Calculated properties

## regular C-C bond with added O near the interface of SiO2 on the polar faces of 4H-SiC (model 4), 1.1 Å from the SiO2/4H-SiC(0001) Si-face interface (interface 1), on the 4H-SiC side
TASK results
remark: one site in one model; the passivant doesn't stay bonded at the defect; the defect moves or rebonds away from this site; includes a wider rearrangement of the stack; the same calculation in HSE06 missed its lab check
ε(+2/0) − E_VBM, 4H-SiC: 0.54 eV